First-principles data

r²SCAN ΔSCF on r²SCAN+rVV10 geometries run on non-crystalline HfO₂ carrying 6.7 fluorine atoms per nm² of surface, Cl atom (bonded to Ti, and to Hf of the surface) of intact adsorbed TiCl4, adsorption density 0.84 nm⁻² (remark: not checked against measurements; one small patch, and a learned potential made the glass; the surface is metastable, as it has a lower form; a bond of the surface opens) finished: chemical shift ΔEb of the chlorine 2p3/2 binding energy relative to chlorine bonded to titanium in TiCl₄ vapour = -1.72 eV, initial-state contribution to the Cl 2p3/2 core-level shift relative to Cl bonded to Ti in gas-phase TiCl₄ = -0.46 eV, final-state term of ΔBE(Cl 2p3/2) vs. gas-phase TiCl₄ (reference Cl bonded to Ti) = -1.26 eV
r²SCAN ΔSCF on r²SCAN+rVV10 geometries run on adsorbate-free β-Ga₂O₃(010), surface Ga atom (bonded to 3 O, and to O of the adsorbate; 0.1 Å below the adsorbate-free surface's top heavy atom) beside intact adsorbed iPrOH, adsorption density 0.73 nm⁻² (remark: its lab check passed, but had no case like this; the surface is metastable, as it has a lower form; its calibration, in a metal, may not carry over) finished: Ga 2p3/2 binding energy (referenced to the vacuum level of the adsorbate-free surface, calibrated to one measured line) = 1122.94 eV
PBEsol on HSE06 geometries run on hexagonal BN, (Si_B–V_N) defect complex, at the measured lattice, charge -1, spin 1/2, about C2 symmetry, nucleus: Si with 2 N at 1.85 to 1.86 Å and 2 B at 1.96 to 1.97 Å, part of the defect and with the most spin (remark: the isotropic part lacks core polarization) finished: A_iso(²⁹Si) = -12.8 MHz, axial spin-dipolar term b of the ²⁹Si A-tensor (A∥ = a_iso + 2b) = -41.2 MHz
r²SCAN+rVV10 run on ZnS in the NaCl (B1) structure containing 41.7% magnesium on the metal sites, zero stress, one Zn₂₈Mg₂₀S₄₈ special quasirandom structure (SQS) (remark: the same calculation in HSE06 missed its lab check) finished: calculated bandgap (counting any defect levels) = 1.14 eV
DFT (PBEsol) run on Be segregant at the Σ3 (112)[11̄0] STGB in bcc Mo, areal solute density 1/0.73 nm⁻² (remark: only its sign in r2SCAN was checked against measurements) finished: Rice-Wang ΔW_sep per solute, no solute migration to a better surface site after cleavage (< 0 embrittling) = -0.76 eV
PBEsol ΔSCF on r²SCAN+rVV10 geometries run on (1̄11)-oriented monoclinic ZrO₂ after surface hydroxylation (4.5 × 10¹⁴ OH/cm² in bridging sites), C atom (in C4H9S; bonded to 2 H and 2 C; one of 2 alike) of reacted BuSH (split into C4H9S (on Zr) and H (on O)), adsorption density 0.75 nm⁻² (remark: not checked against measurements; other products may be lower) finished: core-level C 1s binding-energy shift (relative to C bonded to 2 H and 2 C in gaseous BuSH, the lower in binding energy of 2 such) = -1.55 eV
r²SCAN with semicore states run on amorphous In-Ga-Zn oxide (In:Ga:Zn = 3:1:1), In atom (bonded to 5 O at 2.06 to 2.29 Å), defect-free, quenched sample 6 (remark: such values missed their lab check, which had only other elements; a learned potential made the glass) finished: ¹¹⁵In quadrupolar coupling constant C_Q = 177 MHz
RPBE//r²SCAN+rVV10 run on clean Ge(001)-(2×1) surface, neutral Ga atom on Ge's site, in-plane supercell area 1.28 nm² (remark: r2SCAN+rVV10 missed its lab check) finished: ΔE_seg (L9 → L2), <0 favourable = 0.02 eV
r²SCAN molecular dynamics run on bare tetragonal SrTiO3(001), SrO-ended, recoil ejection of Sr from the surface, 11.77 eV Sr recoil perpendicular to and away from the surface, site 0.19 Å below the outermost atom, 8 Sr–O surface bonds, cell area 1.21 nm², 0 K, one run finished: potential energy gain after 102.47 fs = 9.27 eV, potential energy gain after 132.47 fs = 9.87 eV, potential energy gain after 171.47 fs = 10.50 eV
hybrid DFT (HSE06) run on theta-Al2O3 (C2/m), Zn migration by the interstitial mechanism, path: the lowest for long-range travel along one line, charge +2 (remark: not checked against measurements) finished: lowest eigenvalue of the saddle-point elastic dipole tensor relative to the orientation-averaged ground state (positive for lattice expansion) = -19.4 eV, middle principal value of the elastic dipole difference between the transition state and the orientational average of the ground state, positive for expansion = 0.3 eV, maximum eigenvalue of the elastic dipole difference P_saddle − ⟨Pgs⟩, with ⟨ ⟩ the average over orientations (positive = expansive) = 12.4 eV
DFT (PBEsol) run on Si(100)-(2×1) with coadsorbed NH₂ and H (one pair per dimer, all NH₂ along one edge of the dimer row), band of the N-H stretch of NH bonded to Hf and Si (one mode per cell) at the reacting site after the step N-H* + Hf(NEtMe)4 → N-Hf(NEtMe)3* + HNEtMe, 1.2 nm² per periodic cell (remark: not checked against measurements; the product may have lower forms; rough, from few k-points) finished: IR intensity per cell summed over both in-plane directions = 23 km/mol
transition-state theory on rev-vdW-DF2 run on single Re atom adsorbed on graphene (remark: the same calculation in r2SCAN+rVV10 missed its lab check on barriers; the search for paths was incomplete; functionals disagree on its spin; the prefactor is assumed, and may be tenfold off; only a scale, as the barrier is under 3 kT) finished: k_hop per path along the easiest direction (T = 25 °C) = 6e+12 s⁻¹, k_hop per path along the easiest direction (T = 100 °C) = 7.5e+12 s⁻¹, k_hop per path along the easiest direction (T = 250 °C) = 1.1e+13 s⁻¹, k_hop per path along the easiest direction (T = 400 °C) = 1.4e+13 s⁻¹
hybrid DFT (HSE06) run on tetragonal rutile SnO₂, point defect Rh_Sn, charge +1, spin 1, about D2h symmetry, nucleus: O with 1 Rh at 1.95 Å and 2 Sn at 2.14 Å, 1.95 Å from the atom with the most spin, mean of 2 alike finished: ¹⁷O A-tensor eigenvalue of smallest magnitude = 0.24 MHz, intermediate-magnitude principal value of the ¹⁷O hyperfine tensor = 7.70 MHz, ¹⁷O principal hyperfine coupling constant (largest in magnitude) = -23.2 MHz, core spin-polarisation contribution to A_iso(¹⁷O) = 9.57 MHz
HSE06 on r²SCAN geometries run on gallium zinc oxide (amorphous, 5 Ga per 1 Zn), O atom (neighbours Ga at 1.88 Å (which has 5 O), Ga at 1.89 Å (3 O), Zn at 2.01 Å (4 O); 2.89 Å from the defect) at an O vacancy (charge +1; the missing O was bonded to 3 Ga; nearest metals Ga at 1.9 Å, Ga at 2.1 Å, Ga at 2.9 Å, Ga at 3.0 Å and Zn at 3.5 Å) (remark: a learned potential made the glass; this form is never the stable one in HSE06) finished: l = 0 component of the spin population in the atom's PAW augmentation sphere = 0.006 electrons, on-site p spin magnetisation within the PAW radius = 0.053 electrons
ωB97M-V//ωB97X-D3(BJ) run on gas-phase dissociation SbH2(NHtBu)⁻ → SbH(NHtBu)⁻ + H (remark: not checked against measurements; the ion is at best metastable) finished: energy of dissociation at 0 K = 1.21 eV
ωB97X-D3(BJ) run on the gas-phase protolysis Rh(OH)2Cl + H2O → Rh(OH)3 + HCl finished: Rh–Cl bond distance (reacting bond, first reactant) = 2.22 angstrom, Mayer bond order of the first reactant's reacting rhodium–chlorine bond = 0.97, Hirshfeld charge q_Rh in reactant 1 = 0.56 e, d(H–O) of the reacting bond in the second reactant = 0.96 angstrom, Mayer bond order of the reacting H-O bond in the second reactant = 1.00